First-principles data

rhombohedral Fe7Pt6 (space group #166), helium interstitial defect by r²SCAN => Eb of one added He atom -4.10 eV, volume occupied by a single inserted He atom 11.9 Å3, change in total cell magnetisation on addition of one helium atom 0.93 μ_B
orthorhombic ThPtAl4 (space group #63), neutral aluminum vacancy by r²SCAN => M_tot(with vacancy) − M_tot(pristine) 0.00 μ_B
trigonal Y3C2 (space group #164) by vdW-DF3-opt2 => enthalpy of formation -0.37 eV/atom
trigonal MnCo6Al5 (space group #164) by r²SCAN => shear modulus 113 GPa, modulus of elasticity 282 GPa
Mg15ZnGa8P8N32 (space group P1), (100) surface by r²SCAN => specific surface energy 1.48 J m-2
Mg3MoO6 (space group R3), (10-10) surface, against: water by r2SCAN+rVV10 => semilocal IP 6.03 eV, depth of the conduction band minimum below the vacuum level in semilocal DFT 3.22 eV
trigonal ordered HgSe0.2S0.8 (space group #156), hydrogen interstitial defect by r2SCAN+rVV10, against HSE06's band edges => defect formation energy of interstitial hydrogen in the +1 charge state for EF at the top of the valence band 0.36 eV
monoclinic AuNb2Se6 (space group #12) by r2SCAN+rVV10 => energy of exfoliation 22.8 meV Å⁻², exfoliation energy excluding the vdW contribution 5.34 meV Å⁻²
orthorhombic ordered Hg0.25Cd0.75Se(1 0 0) (space group #31) by r2SCAN+rVV10 => specific surface energy 0.39 J m-2
Cu2HgGeS4 (space group Pc), (032) surface by r²SCAN (remark: perhaps lowered by a distortion) => specific surface energy 0.34 J m-2
triclinic FeC3O3S (space group #2) by HSE => calculated band gap 3.64 eV
orthorhombic BaAu2SiSe4 (space group #23) by r2SCAN+rVV10 => mean atomic volume 27.0 A^3/atom
chalcopyrite cadmium germanium diphosphide (space group #122) by HSE => calculated band gap 1.67 eV; vs experiment: band gap 1.72 eV (chalcopyrite)
LiGa(PO4)F (space group P-1) by G0W0 with spin-orbit coupling => calculated band gap 8.36 eV
Ni3(AsO4)2 (space group Cmce), neutral Ni vacancy, Ni-rich by r2SCAN+U => E_form 5.40 eV
Cu2BeSiS4 (space group I-42m), elements: metals by HSE => formation energy E_f of the most favorable swap defect between two different elements 0.21 eV
tetragonal PtVO4 (space group #109) by r2SCAN+U+rVV10 => mass density 8.34 g/cc, signed distance to the hull of all other phases (positive above) -24 meV atom⁻¹
orthorhombic MnFe6Ga6 (space group #71), neutral iron vacancy by r²SCAN => M_tot(with vacancy) − M_tot(pristine) -2.15 μ_B
tetragonal Ag2BeGeSe4 (space group #82) by HSE => mean atomic volume 23.1 A^3/atom
orthorhombic Ba3Pt4Sb4 (space group #71) by r2SCAN+rVV10 => enthalpy of formation -0.80 eV/atom
monoclinic Sr7MgTi12O32 (space group #8) by HSE => magnetic moment per atom 0.00 μ_B/atom
orthorhombic BaAl2O4 (barium aluminum oxide) (space group #62) by r²SCAN => enthalpy of formation -3.01 eV/atom; vs experiment: BaAl2O4 (P63): formation enthalpy -2327.6 kJ/mol, or -3.4462 eV/atom (298 K)
orthorhombic Hf4SiN2 (space group #63) by r²SCAN => magnetic moment per atom 0.00 μ_B/atom
rhombohedral NaAc3Pt8 (space group #160) by r²SCAN => B0 137 GPa
monoclinic Ta4BS5 (space group #12) by r2SCAN+rVV10 => shear modulus 70 GPa, modulus of elasticity 169 GPa
tetragonal Sr2MnSi2O7(1 0 1) (space group #113) by r²SCAN => IP 3.88 eV
Ba2CoO4 (space group Pnma) by r2SCAN+U => magnetic moment per atom 0.00 μ_B/atom
rhombohedral Bi2CdS4 (space group #166), neutral sulfur vacancy, S-rich by HSE06+D3 => E_form 2.07 eV
monoclinic La7InNb24O72 (space group #8) by r²SCAN => mass density 5.13 g/cc, signed distance to the hull of all other phases (positive above) 38 meV atom⁻¹, cohesive energy of the solid 6.79 eV/atom
tetragonal BaAg2GeS4 (space group #121), gap: HSE06, wavelength: 589, thickness: 500 by r²SCAN => calculated Kane energy parameter of the lowest vertical band-to-band transition 0.00 eV
orthorhombic Hg2CdTeSe2 (space group #44) by r2SCAN+rVV10 => B0 49 GPa
triclinic Li15AgTa16O48 (space group #2) by r2SCANh => mean atomic volume 11.2 A^3/atom